With mBJ, we obtain for Cd4MgSe5 [I-4] a m_e* of 0.20 m₀.